{"compound": "ScIn2GaO6", "space_group": "R3, #146", "method": "PBE", "remark": "doubtful: it includes the strain energy of another functional's geometry", "energy relative to the composition-weighted average of ScIn3O6 and ScGa3O6 in their R3 forms [meV atom⁻¹]": 9.347}